formula & case & functional & remark & result \\
\hline
clean W(110) & H2O adsorbed on a full inhibitor layer of CF3COOH (bound by CF3COOH → C2OF3* + O* + ½ H2; 3.4 per nm²), 10 Pa gas pressure, 1.48 nm² cell & transition-state theory on rev-vdW-DF2//r²SCAN+rVV10 & r2SCAN+rVV10 missed its lab check on layers' densities and losses & log10 θ_eq of the intact molecule at 250 °C, neglecting reactions -5.0 \\
a-WO3 with 4.1 OH/nm² (W native oxide model) & MoCl5 adsorbed on a full inhibitor layer of 3-hexyne (bound by hexyne + H* → C6H11*; 2.7 per nm²), less one molecule per cell,, 10 Pa gas pressure, 1.46 nm² cell & transition-state theory on r²SCAN+rVV10 & not checked against measurements; one patch of a glass that a learned potential made; with estimated vibrations & log10 θ_eq of the intact molecule at 400 °C, neglecting reactions -7.7 \\
AlN(0001), with NH2 on three in four of the top Al atoms and NH3 on the rest, carrying the product of N-H* + Ru(EtCp)(dmpd) → N-Ru(EtCp)* + Hdmpd & H2 adsorbed, 10 Pa gas pressure, 1.00 nm² cell & transition-state theory on HSE06-D3(BJ)//r²SCAN+rVV10 & not checked against measurements; the polar slab has an unscreened field; the precursor's own reaction is doubtful & log10 θ_eq of the intact molecule at 250 °C, neglecting reactions -6.3 \\
a-Ta2O5 slab with 4.7 surface OH per nm² & tricarbonyl(trimethylenemethane)ruthenium adsorbed on a full inhibitor layer of butylphosphonic acid (bound by BuPO3H2 + OH* → PC4H10O3* + H2O; 4.7 per nm²), less one molecule per cell,, 10 Pa gas pressure, 1.27 nm² cell & transition-state theory on optB88-vdW//r²SCAN+rVV10 & not checked against measurements; one patch of a glass that a learned potential made; the reference layer relaxed to a lower form; the slab has a lower form; with estimated vibrations & log10 θ_eq of the intact molecule at 250 °C, neglecting reactions -5.9 \\
a-HfO2 slab with 6.7 surface OH per nm² & HfCl4 adsorbed on a full inhibitor layer of benzoic acid (bound by PhCOOH + OH* → C7H5O2* + H2O; 5.0 per nm²), 10 Pa gas pressure, 1.19 nm² cell & transition-state theory on r²SCAN+rVV10 & not checked against measurements; one patch of a glass that a learned potential made; with estimated vibrations & log10 θ_eq of the intact molecule at 250 °C, neglecting reactions -9.3 \\
wurtzite CoO(0001) with 5.7 bridging OH per nm² (a model of cobalt's native oxide) & tetrakis(dimethylamido)hafnium adsorbed on a full inhibitor layer of bis(dimethylamino)dimethylsilane (bound by SiMe2(NMe2)2 + H* → SiC4H12N* + C2H7N; 2.8 per nm²), less one molecule per cell,, 1.40 nm² cell, gas at 10 Pa & transition-state theory on optB88-vdW//r²SCAN+rVV10 & not checked against measurements; this method nearly closes the oxide's gap; with estimated vibrations & log10 θ_eq of the intact molecule at 250 °C, neglecting reactions -5.8 \\
clean Ru(0001) & bis(cyclopentadienyl)dimethylhafnium adsorbed on a full inhibitor layer of acetylacetone (enol) (bound by Hacac → C5H7O2* + ½ H2; 2.5 per nm²), 10 Pa gas pressure, 1.57 nm² cell & transition-state theory on rev-vdW-DF2//r²SCAN+rVV10 & not checked against measurements; with estimated vibrations & log10 θ_eq of the intact molecule at 250 °C, neglecting reactions -7.0 \\
bare TiN(100) surface & trihydrido(trimethylamine)aluminium adsorbed on a full inhibitor layer of aniline (bound by aniline → C6H6N* + ½ H2; 4.5 per nm²), 10 Pa gas pressure, 1.78 nm² cell & transition-state theory on r²SCAN+rVV10 & not checked against measurements; its electronic state is in doubt; with estimated vibrations & log10 θ_eq of the intact molecule at 250 °C, neglecting reactions -9.8 \\
bare NiAl(110) surface & tetrakis(dimethylamido)hafnium adsorbed on a full inhibitor layer of butanethiol (bound by BuSH → C4H9S* + ½ H2; 6.5 per nm²), less one molecule per cell,, 10 Pa gas pressure, 0.92 nm² cell & transition-state theory on rev-vdW-DF2//r²SCAN+rVV10 & not checked against measurements; the reference layer relaxed to a lower form; with estimated vibrations & log10 θ_eq of the intact molecule at 250 °C, neglecting reactions -9.0 \\
amorphous Si3N4 with 4.3 NH2 and 4.3 NH per nm² & bis(1-dimethylamino-2-propoxo)copper adsorbed, 2.33 nm² cell, gas at 10 Pa & transition-state theory on ωB97M-V//r²SCAN+rVV10 & not checked against measurements; one patch of a glass that a learned potential made; the slab has a lower form & log10 θ_eq of the intact molecule at 250 °C, neglecting reactions -1.6 \\
disordered RuO2/Ru(0001) with 3.8 OH nm⁻², a stand-in for ruthenium's native oxide & bis(tert-butylimido)bis(dimethylamido)molybdenum adsorbed, 10 Pa gas pressure, 1.57 nm² cell & transition-state theory on r²SCAN+rVV10 & not checked against measurements; includes a change of the surface's moments; one patch of a glass that a learned potential made & log10 θ_eq of the intact molecule at 250 °C, neglecting reactions 0.0 \\
amorphous Si2N2O substrate exposing 1.7 NH2, 3.4 OH and 3.4 NH sites per square nanometer & MoCl5 adsorbed, 10 Pa gas pressure, 1.18 nm² cell & transition-state theory on HSE06-D3(BJ)//r²SCAN+rVV10 & not checked against measurements; includes a surface proton's move; one patch of a glass that a learned potential made; the slab has a lower form & log10 θ_eq of the intact molecule at 250 °C, neglecting reactions -0.1 \\